{"formula": "Cu in place of one Rh atom in the top plane of the Rh(100) surface", "xc": "rev-vdW-DF2", "signed vertical distance of Cu above the clean slab's top atoms [angstrom]": 0.01, "Cu offset from the lattice site [angstrom]": 0.01, "nearest Cu–Rh separation [angstrom]": 2.64, "Bader charge on Cu [e]": 0.15, "maximum displacement of the host atoms [angstrom]": 0.02}
{"formula": "one Cu-for-Si substitution 4.6 Å deep in NiSi2(111) with Si termination", "xc": "rev-vdW-DF2", "signed vertical distance of Cu above the clean slab's top atoms [angstrom]": -4.62, "Cu offset from the lattice site [angstrom]": 0.00, "nearest Cu–Ni separation [angstrom]": 2.46, "nearest Cu–Si separation [angstrom]": 2.62, "Bader charge on Cu [e]": 0.04, "maximum displacement of the host atoms [angstrom]": 0.11}
{"formula": "Cu incorporated at one Si lattice site in the surface plane of NiSi(010) with mixed Ni–Si termination", "case": "axes chosen so that b < a < c", "xc": "rev-vdW-DF2", "signed vertical distance of Cu above the clean slab's top atoms [angstrom]": 0.10, "Cu offset from the lattice site [angstrom]": 0.20, "nearest Cu–Ni separation [angstrom]": 2.44, "nearest Cu–Si separation [angstrom]": 2.53, "Bader charge on Cu [e]": 0.04, "maximum displacement of the host atoms [angstrom]": 0.18}
{"formula": "single Cu-for-Mo substitution 5.0 Å under the terminating Si plane of tetragonal MoSi2(112)", "xc": "rev-vdW-DF2", "signed vertical distance of Cu above the clean slab's top atoms [angstrom]": -5.07, "Cu offset from the lattice site [angstrom]": 0.03, "nearest Cu–Si separation [angstrom]": 2.57, "Bader charge on Cu [e]": -0.05, "maximum displacement of the host atoms [angstrom]": 0.10}